DFT results

## TmCuPb (space group P63mc, No. 186), electrons
r2SCAN+SOC results
remark: The undoped crystal's own electrons and holes change the coefficient by 10 μV/K or more up to 10²¹ per cm³ at 300 K, up to 10²¹ at 600 K and up to 10²¹ at 900 K, and the second set's often at heavier doping and lower temperature too. Those values hang on the overlap, and on giving electrons and holes the same relaxation time. r2SCAN can close a real gap. In the DFT code and without spin-orbit coupling, HSE06 gives these bands no gap
Seebeck coefficient S at T = 900 K and doping concentration 1e+18 cm⁻³: -33 μV/K
Seebeck coefficient S at T = 900 K and doping concentration 1e+19 cm⁻³: -34 μV/K
Seebeck coefficient S at T = 900 K and doping concentration 1e+20 cm⁻³: -35 μV/K
Seebeck coefficient S at T = 900 K and doping concentration 1e+21 cm⁻³: -38 μV/K

## wurtz-kesterite Li2ZnSnS4, holes
HSE06+SOC results
Seebeck coefficient S at T = 600 K and doping concentration 1e+18 cm⁻³: 680 μV/K
Seebeck coefficient S at T = 600 K and doping concentration 1e+19 cm⁻³: 483 μV/K
Seebeck coefficient S at T = 600 K and doping concentration 1e+20 cm⁻³: 292 μV/K
Seebeck coefficient S at T = 600 K and doping concentration 1e+21 cm⁻³: 128 μV/K